DFT results

We ran PBEsol on WTaNa2O6 (space group R-3, rhombohedral) and found that its phonon contribution to the resistivity at room temperature along the best-conducting axis, including spin-orbit effects is 12.46 μΩ-cm, its ρ_max/ρ_min over crystal directions (SOC included) is 1.03, its phonon-limited resistivity at 77 K from the Ziman formula, including spin-orbit coupling is 0.85 μΩ-cm, its phonon-limited temperature coefficient of resistivity α (300 K, SOC included) is 0.496 % per K, its electron transport lifetime τtr at room temperature (Drude model, SOC included) is 24.6 fs and its PBEsol plasma energy including spin-orbit coupling is 3.95 eV. We ran HSE06 on GeSe (germanium(II) selenide) (space group P63mc, hexagonal) and found that its magnetic moment per atom is 0.00 μB/atom. We ran r2SCAN on Nb5Mo3 (space group Im-3m) (spin-orbit: if heavy) and found that its electrical resistivity of a square nanowire 8 nm wide at room temperature (r2SCAN, with any SOC correction) is 16.5 μΩ-cm. When MgLa2O4 (space group Pbam, orthorhombic) is calculated with r2SCAN, the magnetic moment per atom is 0.00 μB/atom. When In4S3 (space group P2/m, monoclinic) is calculated with r2SCAN, the heat of formation is -0.57 eV atom⁻¹. We ran HSE06 on ordered CuBTe0.25Se1.75 (space group P2, monoclinic) and found that its magnetic moment per atom is 0.00 μB/atom. When ordered Cu10Ge1.5Si1.5(01-12) (space group R3m, rhombohedral) is calculated with r2SCAN, the surface formation energy is 1.18 J/m2. When Mo3Ga4BeMg3O16 (space group P63mc, hexagonal) (without spin polarization) is calculated with HSE06, the heat of formation is -2.22 eV atom⁻¹. We ran r2SCAN on Al5ZrHfSi(011) (space group Pmm2, orthorhombic) and found that its surface formation energy is 1.66 J/m2. We ran r²SCAN+rVV10 on WTe3O9(0001) (space group P63, hexagonal) and found that its surface formation energy is 0.52 J/m2. We ran HSE06+D3 on TiNbO4(OH) (space group Pnma) and found that its calculated smallest direct gap is 4.93 eV, its calculated SOC-corrected band gap is 4.74 eV, its mass density is 3.67 g/cc and its E_hull (compound itself excluded from the hull) is 51 meV per atom. When ScCoB4 (space group Pbam) is calculated with r2SCAN, the bulk modulus K is 235 GPa. We ran r²SCAN+rVV10 on ordered CdIn3SnAs0.5P4.5 (space group C2, monoclinic) (temperature: 300) and found that its c-axis κ_lat at room temperature from first-principles Boltzmann transport (r²SCAN) is 22.38 W/(m·K). We ran r²SCAN+rVV10 on ordered K0.5Na0.5LiMgSiS4 (space group Pca21, orthorhombic) and found that its E_hull (compound itself excluded from the hull) is 24 meV per atom. When Pb4In4Ca(101) (space group I4/mmm, tetragonal) is calculated with r2SCAN, the surface formation energy is 0.35 J/m2. When ordered W0.5Mo0.5S2 (space group R3m, rhombohedral) is calculated with r²SCAN+rVV10, the bulk modulus K is 59 GPa. We ran Boltzmann equation in the hybrid HSE06 on Pt2SnO6 (space group P2/m) (temperature: 300) and found that its orientationally averaged κph at room temperature from the BTE with HSE06 force constants is 42.14 W/(m·K), its lowest principal lattice thermal conductivity κ_lat at room temperature with the HSE06 hybrid functional is 12.38 W/(m·K), its lattice thermal conductivity anisotropy κ_max/κ_min at room temperature (HSE06) is 7.5, its mean phonon Γ/ω (HSE06, 300 K) is 0.4 % and its coherence fraction κC/κL at room temperature (HSE06, BTE) is 0.33 %. We ran r²SCAN+rVV10 on Bi2SnK3 (space group Cmcm, orthorhombic) (wavelength: 1064, thickness: 10) and found that its redness (a*) is 0.00, its CIELAB yellow-blue coordinate b* is 1, its C* is 1, its solar absorptance of a flat surface is 33 %, its luminous transmittance in daylight (10 nm film) is 79 % and its width of the photon-energy interval showing hyperbolic behaviour is 2.41 eV. When chalcopyrite BeGeAs2 is calculated with r2SCAN, the mass density is 4.85 g/cc, the E_hull (compound itself excluded from the hull) is -65 meV per atom and the energy of cohesion is 3.59 eV atom⁻¹. When Al3Au2Pr (space group P6/mmm, hexagonal) is calculated with r2SCAN, the intrinsic resistivity at 300 K is 14.4 μΩ-cm. When RuFe2Te6 (space group P-31m, trigonal) is calculated with HSE06, the calculated smallest direct gap is 0.76 eV. When normal spinel magnesium indate (wavelength: 266, thickness: 1200, diameter: 40, bias: 3, gap: HSE06, bands: semilocal) is calculated with a photodiode's simulation (drift-diffusion, with HSE06's gap and AMSET on r²SCAN's bands), the bandwidth (BW) as a photodiode is 21.45 GHz, the QE at 266 nm is 100 %, the η × f_3dB is 21.45 GHz and the photocurrent density at saturation is 2222.4 A/cm². We ran HSE06 on Nb3YO6 (space group P63/mcm, hexagonal) and found that its largest eigenvalue of the κl tensor at room temperature (HSE06 + BTE) is 37.64 W/(m·K). When RuMoB4 (space group Pmma, orthorhombic) is calculated with r2SCAN, the TDDFT reflectance at 58.4 nm is 41.6 %, the TDDFT reflectance at 30.4 nm is 1.07 %, the TD-DFT optical penetration depth δp at λ = 58.4 nm is 5.9 nm and the TD-DFT optical penetration depth δp at λ = 30.4 nm is 16.8 nm. We ran r2SCAN on TiSc14S18 (space group C2/m, monoclinic) and found that its heat of formation is -2.17 eV atom⁻¹. When GaCdRbCs2Te4 (space group P212121, orthorhombic) is calculated with HSE06, the heat of formation is -0.96 eV atom⁻¹. We ran r²SCAN+rVV10 on BeMgTe2 (space group I-42d, tetragonal) (temperature: 300) and found that its largest principal value of the r2SCAN BTE lattice thermal conductivity tensor at room temperature is 15.92 W/(m·K), its Tr(κL)/3 of the isotopically pure material at room temperature (BTE, r2SCAN functional) is 17.36 W/(m·K), its fractional four-phonon contribution to the inverse lifetime of heat-carrying phonons at room temperature from Boltzmann transport theory at the r2SCAN level is 14.1 %, its thermal-conductivity-weighted median phonon mean free path at room temperature from r2SCAN BTE calculations is 91.5 nm, its aa component of the lattice thermal conductivity tensor at room temperature (BTE with r2SCAN force constants) is 15.92 W/(m·K) and its lattice thermal cond. κ_latt ∥ b (T = 300 K, r2SCAN, Boltzmann eq.) is 15.92 W/(m·K). When SnLaPb2NaSe5 (space group Cm, monoclinic) is calculated with SCAN, the mass density is 6.33 g/cc. We ran r²SCAN, for the best-conducting or the mean polarisation on Sr2LaO3 (space group P-3m1) and found that its photon energy for an interband contribution of 1 to the imaginary permittivity (light polarized along the best-conducting direction or polarization-averaged) is 0.86 eV and its lowest plasmon energy ħω_p (highest-conductivity or averaged polarization) is 2.06 eV. When Ge4SiO4TeSe5 (space group P-4, tetragonal) is calculated with r²SCAN, of the electrons alone, at long wavelengths, the RI is 1.859 and the optical birefringence is 0.034. When In2PS (space group I41/amd, tetragonal) (spin-orbit: if heavy) is calculated with r2SCAN, the r2SCAN electron-phonon resistivity at room temperature in the lowest-resistivity direction, including any SOC correction is 12.61 μΩ-cm, the ρ_max/ρ_min over directions (r2SCAN, SOC-corrected where applicable) is 1.32, the electrical resistivity due to phonon scattering at 77 K in the Ziman approximation, using r2SCAN with any correction for spin-orbit interaction is 1.73 μΩ-cm, the temperature coefficient of the phonon-limited resistivity at room temperature (r2SCAN, with any spin-orbit correction) is 0.375 % per K, the Drude relaxation time at room temperature (r2SCAN, with any spin-orbit correction) is 10.4 fs and the plasma frequency (r2SCAN, with any SOC correction) is 5.86 eV. We ran r2SCAN on ZnK2GeSe4 (space group I-42m, tetragonal) and found that its heat of formation is -0.97 eV atom⁻¹.